Calculated properties

Crystal & Case & Method & Remark & Defect transition level (+1/0) above EV of In0.5Ga0.5As [eV] & Defect transition level (+1/-1) above EV of In0.5Ga0.5As [eV] & Defect transition level (0/-1) above EV of In0.5Ga0.5As [eV] \\
\hline
As vacancy plus O close to the interface between Al2O3 and the cation-terminated (001) face of In0.5Ga0.5As & depth 2.0 Å in In0.5Ga0.5As from interface 1, upper cation-terminated In0.5Ga0.5As(001)/Al2O3 interface & DFT-r2SCAN & one site in one model; one charge is only metastable; includes a wider rearrangement of the stack; the same calculation in HSE06 missed its lab check & 0.81 & 0.59 & 0.38 \\